First-principles data

compound; symmetry; method; result
GeTeO4; P2_1/m, no. 11; r2SCAN+D4; "E_exf 30.3 meV/Å²; exfoliation energy per unit area without the van der Waals term 17.2 meV/Å²"
Ta24Al5Se49; Pm, no. 6; r2SCAN+D4; E_exf 6.9 meV/Å²
Bi3La2Ba2; R-3m, no. 166; r2SCAN+rVV10; "E_exf 34.1 meV/Å²; exfoliation energy per unit area without the van der Waals term 27.5 meV/Å²"
Bi2GeS4; R-3m, no. 166; r2SCAN+rVV10; "E_exf 17.7 meV/Å²; isolated-layer ionization energy IE (work function if metallic) 6.25 eV; total magnetic moment per area of an isolated single layer 0 μB per nm²; theoretical smallest direct bandgap minus fundamental bandgap of an isolated layer 0.24 eV; theoretical band gap increase from bulk to freestanding monolayer 0.21 eV"